Computed values

Compound, System, Theory, Remark, Transition-state energy (relative to the free gas and the empty glass) [eV], Activation barrier (from the molecule's lowest state beside the bond) [eV]
"hydrogenated amorphous silicon carbide (a-SiC:H, 42 at.% H, Si40C44H60 cell)", "reaction Si-Si + H2S → Si-SH + H-Si of one molecule with one Si-Si bond, at one 2.31 Å bond picked as typical, with the attacked Si bonded to 1 H, 2 C and 1 Si, and the leaving Si to 2 C and 2 Si at angles of 103°, 113° and 114° to the bond", r²SCAN on r²SCAN+rVV10 geometries, "barely checked against measurements; the glass is a bond-switching model; other bonds change too; probably about 0.2 eV too low, to judge by coupled cluster on molecules", 2.83, 2.21
As2Se3 in the amorphous state, "reaction Se-Se + H2O → Se-OH + H-Se of one molecule with one Se-Se bond, at one 2.36 Å bond picked as typical, with the attacked Se bonded to 1 Se and 1 As, and the leaving Se to 1 Se and 1 As at an angle of 108° to the bond", r²SCAN+rVV10, "barely checked against measurements; a learned potential made the glass; probably about 0.2 eV too low, to judge by coupled cluster on molecules; the highest of 2 saddles", 2.18, 2.58